Computed values

| Compound | Case | Theory | Remark | Minimum vacancy–zirconium separation after structural relaxation [Å] | Minimum vacancy–oxygen separation after structural relaxation [Å] | Minimum vacancy–hafnium separation after structural relaxation [Å] | Distance from the moved O to the nearest Hf after relaxation [Å] |
|---|---|---|---|---|---|---|---|
| ferroelectric o-phase (Pca21) Hf0.5Zr0.5O2 (001) layer between two grounded Hf (0001) contacts | 8 cation planes thick, ordered alloy, hcp Hf strained to fit the film, abrupt single-domain model, polarization counted from cubic fluorite, polarized from bottom to top, with one O moved from the film's outermost layer into the electrode at the bottom interface, one per 79 Å², neutral cell | r2SCAN+rVV10 | not checked against measurements; the electrode is strained by up to 5.1% | 2.16 | 2.72 | 2.02 | 2.17 |